Calculated properties

DFT-r2SCAN run on N1 Nb2 Zr1 (P4/nmm, tetragonal), neutral N vacancy defect (v_N), N-rich chemical potentials finished: formation energy = 3.63 eV
DFT-r2SCAN run on spinel Cu₂GeO₄, neutral O vacancy defect (v_O), O-rich chemical potentials finished: formation energy = 3.53 eV
DFT-r2SCAN run on Hf1 Ir4 Y3 (P4/mmm, tetragonal), neutral Y vacancy defect (v_Y), Y-rich chemical potentials finished: formation energy = 3.15 eV
r2SCAN+rVV10 run on Cu3SbTe4 (I-42m), neutral Sb vacancy, Sb-rich finished: formation energy = 1.40 eV
DFT-r2SCAN run on ErAsSe (Pnma), neutral Se vacancy, Se-rich finished: formation energy = 3.31 eV
r2SCAN+rVV10 run on Cu2 Si1 Te4 Zn1 (I4̄, tetragonal), neutral Si vacancy defect (v_Si), Si-rich chemical potentials finished: formation energy = 1.63 eV
DFT-r2SCAN run on C4 Ga1 V8 (C2/m, monoclinic), neutral C vacancy defect (Va_C), C-rich chemical potentials finished: formation energy = 2.33 eV
r2SCAN+rVV10 run on Bi2 Se7 Sn4 (C2/m, monoclinic), neutral Bi vacancy defect (v_Bi), Bi-rich chemical potentials finished: formation energy = 0.68 eV
DFT-r2SCAN run on KPdSn2 (Cmcm), neutral Sn vacancy, Sn-rich finished: formation energy = 1.19 eV
DFT-r2SCAN run on Ba4 O11 Sn4 (Amm2, orthorhombic), neutral O vacancy defect (v_O), O-rich chemical potentials finished: formation energy = 3.11 eV
DFT-r2SCAN run on Ir7 La23 Mg4 (P6₃mc, hexagonal), neutral Ir vacancy defect (v_Ir), Ir-rich chemical potentials finished: formation energy = 2.48 eV
DFT-r2SCAN run on Cr1 Mn1 Pt6 (P4/mmm, tetragonal), neutral Mn vacancy defect (v_Mn), Mn-rich chemical potentials finished: formation energy = 2.58 eV
DFT-r2SCAN run on Bi1 La2 O2 (I4/mmm, tetragonal), neutral O vacancy defect (v_O), O-rich chemical potentials finished: formation energy = 5.79 eV
r2SCAN+U run on Ca1 O5 Si1 V1 (P2₁/c, monoclinic), neutral Si vacancy defect (Va_Si), Si-rich chemical potentials finished: formation energy = 7.86 eV
DFT-r2SCAN run on O24 Ti15 V1 (P1, triclinic), neutral O vacancy defect (Va_O), O-rich chemical potentials finished: formation energy = 6.15 eV
DFT-r2SCAN run on Hf2 In2 Rh3 (Pn3̄m, cubic), neutral Hf vacancy defect (v_Hf), Hf-rich chemical potentials finished: formation energy = 2.81 eV
DFT-r2SCAN run on Al2 La3 O7 (I4/mmm, tetragonal), neutral O vacancy defect (v_O), O-rich chemical potentials finished: formation energy = 6.42 eV
r2SCAN+rVV10 run on Au1 Cl1 Cs4 (P2/m, monoclinic), neutral Cl vacancy defect (v_Cl), Cl-rich chemical potentials finished: formation energy = 4.51 eV
DFT-r2SCAN run on Ag1 Au1 S3 Te1 (P2₁/m, monoclinic), neutral S vacancy defect (v_S), S-rich chemical potentials finished: formation energy = 1.08 eV
DFT-r2SCAN run on laihunite (Fe₃Si₂O₈), neutral O vacancy defect (v_O), O-rich chemical potentials finished: formation energy = 4.06 eV
DFT-r2SCAN run on Ge1 S3 Si1 (P2₁/c, monoclinic), neutral S vacancy defect (v_S), S-rich chemical potentials finished: formation energy = 2.10 eV
DFT-r2SCAN run on Mg3Nb6O11 (P-3m1), neutral O vacancy, O-rich finished: formation energy = 5.46 eV
r2SCAN+rVV10 run on Bi5 Br1 Sr8 (I4̄, tetragonal), neutral Sr vacancy defect (v_Sr), Sr-rich chemical potentials finished: formation energy = 3.00 eV
r2SCAN+rVV10 run on Ag1 Pd2 Se4 (P2/m, monoclinic), neutral Se vacancy defect (v_Se), Se-rich chemical potentials finished: formation energy = 1.38 eV
r2SCAN+U run on Nb1 O6 Ti1 Y1 (Pna2₁, orthorhombic), neutral O vacancy defect (v_O), O-rich chemical potentials finished: formation energy = 6.19 eV
r2SCAN+rVV10 run on LiGeSbTe3 (P3m1), neutral Te vacancy, Te-rich finished: formation energy = 1.68 eV
DFT-HSE06 run on AgScSe2 (P-3m1), neutral Se vacancy, Se-rich finished: formation energy = 2.21 eV
DFT-r2SCAN run on As1 Cu1 Te1 (Pnma, orthorhombic), neutral Cu vacancy defect (v_Cu), Cu-rich chemical potentials finished: formation energy = 0.34 eV
r2SCAN+U run on FeVO₄-II, neutral vanadium vacancy defect (Va_V), V-rich chemical potentials finished: formation energy = 10.81 eV
DFT-r2SCAN run on Al4 O7 Sr1 (C2/c, monoclinic), neutral O vacancy defect (v_O), O-rich chemical potentials finished: formation energy = 6.41 eV
DFT-r2SCAN run on Ge1 Hf1 O4 (I4₁/amd, tetragonal), neutral O vacancy defect (v_O), O-rich chemical potentials finished: formation energy = 4.06 eV
r2SCAN+rVV10 run on In6 Se7 (P2₁/m, monoclinic), neutral In vacancy defect (v_In), In-rich chemical potentials finished: formation energy = 0.74 eV